compound, symmetry, system, theory, remark, result
WMoNb₂B₂, Pm, -, TM, -, calculated band gap 0.00 eV
Al₃GaB₂P₆, C2, "substitutional C impurity at the P site (CP) (next to 2 Al and 2 B), 1 in 18", r²SCAN+rVV10, doubtful: the cell isn't fully relaxed, substitution energy 2.48 eV
Si3C2Ge, P-4m2, "neutral Ge vacancy, 48-atom cell", DFT-LDA, doubtful, density of states within about 0.4 eV of the Fermi level 0.165 states/eV per atom
BiSb₃S₃Te₃, Pm, "atomically thin sheet, 1 layer", rVV10, doubtful, ionization energy 5.44 eV
In₈Rh₄Ir₂SrBa, P2/m, -, rev-vdW-DF2, -, density of states within about 0.4 eV of the Fermi level 0.529 states/eV per atom
AlGaMgS₃Se, Cm, -, r²SCAN, -, formation energy -1.18 eV per atom
In₈ZnAg₃, Pm3̄m, -, PET-OMat-S (machine-learned potential), -, lowest optical phonon at the zone centre (negative if imaginary) 49.71 cm⁻¹
Ru₂NbZr, P4/mmm, -, GGA-PBEsol, -, density of states within about 0.4 eV of the Fermi level 0.963 states/eV per atom
Al₂AuPtLa, -, "(100)-oriented film, about 9 Å thick (on the ordered crystal's own axes), with Ga for the outermost Al", HSEsol, -, density of states within about 0.2 eV of the Fermi level 0.486 states/eV per atom
Ca₅Ir₃O₁₂ (calcium iridium oxide), P6̄2m, "bismuth-on-iridium substitution, 1 out of 6", r²SCAN+SOC, -, density of states within about 0.4 eV of the Fermi level 0.361 states/eV per atom
Cd2HgZn5S8, P1, "neutral Zn vacancy (site 1 of 5), 32-atom cell", HSE, -, calculated widest gap near the Fermi level 2.318 eV; calculated gap between filled and empty levels 0.000 eV
SnHgRbCs, Amm2, "neutral Sn vacancy (VSn) (6-fold site), 32-atom cell, from the pure elements", GGA-PBEsol, doubtful, formation energy 1.34 eV
HgAg₂GeSSe₃(010) slab, Cm, 4.1 Å film, MS-B86bl, -, ionization energy 5.78 eV
BaGeOsO₆(112̄0) slab, P312, 5.2 Å film, r²SCAN+rVV10, -, electron affinity 3.67 eV
KTlInTiCl6, R3, -, DFT-LDA, doubtful: it includes the strain energy of another functional's geometry, energy of mixing from Tl2InTiCl6 and K2InTiCl6 in the R-3 structure 1.194 meV/atom
In₃CuPd₂La₃, P31m, "neutral Pd on the In site (PdIn), 27-atom cell, from the pure elements", OFR2, doubtful: it includes the strain energy of another functional's geometry, formation energy 0.37 eV
Pt₂Rh₂Ti₃, C2/m, "substitutional Al impurity at the Pt site (AlPt), 1 in 8", HSE, -, substitution energy 0.52 eV
Mg15Mn, P-6m2, "neutral Mg vacancy (site 3 of 5), 48-atom cell, Mg-rich", GGA-PBEsol, -, formation energy 0.89 eV
GaIn₃TeSe₃, Pm, "atomically thin sheet, 1 layer", MVS, doubtful, ionization energy 6.23 eV
FeCo4Ni4, I4/mmm, -, HSE, -, calculated band gap 0.00 eV
SrN₆, Fddd, "substitutional S impurity at the N site (SN) (3-fold site), 1 in 36", r²SCAN, -, substitution energy 1.14 eV
SnCdSe₂, P1̄, "neutral Cd vacancy (VCd) (site 1 of 2), 24-atom cell, from the pure elements", r²SCAN, -, formation energy 1.01 eV
Co2ZnSi, P4/mmm, "(110) surface, 3.8 Å film", DFT-LDA, doubtful: it includes the strain energy of another functional's geometry, surface energy 2.44 J/m²
ordered Ga₀.₂Al₀.₈N(100) slab, I4̄, 10.4 Å film, r²SCAN, -, ionization energy 5.92 eV